Simulation summary

When CaCu2Sb2 [I4/mmm] is calculated with r2SCAN meta-GGA, the resistivity times mean free path along worst axis is 19.7 ×10⁻¹⁶ Ω m².